Simulation summary

| compound | space group | case | theory | remark | work function [eV] | experiment |
|---|---|---|---|---|---|---|
| TiMoN2(10-10) surface | #164 | film 9.7 angstroms in thickness | DFT-LDA | - | 4.50 | - |
| NiAs | - | (11-20) film, about 7 Å thick, with Co for the outermost Ni | r2SCAN meta-GGA | - | 5.15 | - |
| ThCo2Si2(1 0 0) surface | #139 | film 8.0 angstroms in thickness | r2SCAN meta-GGA | - | 4.09 | - |
| VCoSi | - | film with its surfaces parallel to the (110) planes, thickness: approx. 12 Å, indexing: ordered cell, substitution: Ga for outermost Si | r2SCAN meta-GGA | doubtful | 4.75 | - |
| CaLaCu4Ge4(0 1 0) surface | #12 | film 8.4 angstroms in thickness | DFT (PBE) | - | 3.97 | - |
| Co4Pt2Ni | C2/m | (100) surface, 12.7 Å film | optB88-vdW | - | 4.88 | - |
| C11b molybdenum disilicide(0 0 1) surface | - | film 15.7 angstroms in thickness | WC | - | 4.49 | MoSi2 (I4/mmm): work function 4.73 eV |
| MoRuN2(1 0 0) surface | #58 | film 9.9 angstroms in thickness | DFT-LDA | - | 5.16 | - |
| SrCu2Sb2 | P4/nmm | (100) surface, 11.5 Å film | DFT (PBE) | - | 3.90 | - |
| CaAl2Si2(11-20) surface | #164 | film 6.2 angstroms in thickness | DFT (PBEsol) | - | 4.21 | - |
| AgO | I41/a | (001) surface, 9.2 Å film | DFT (PBE) | - | 4.82 | - |
| WN | P63mc | (10-10) surface, 10.1 Å film | DFT (PBE) | - | 4.83 | WN (phase not stated): work function 5 eV (capacitor top electrode material) |
| YNbPd | - | film with its surfaces parallel to the (110) planes, thickness of about 9 Å, with substitution of the outermost Pd by Au | vdW-DF-cx | - | 3.55 | - |
| WGeSi | P4/mmm | (110) surface, 9.2 Å film | DFT (PBEsol) | - | 4.50 | - |
| AuSn2(0 0 1) surface | #139 | film 12.9 angstroms in thickness | DFT-LDA | - | 4.56 | - |
| ordered W0.5Mo0.5Si2 | - | film with its surfaces parallel to the (100) planes, approximately 9 Å in thickness, {110}-oriented with respect to the parent tetragonal axes | vdW-DF-cx | - | 4.46 | - |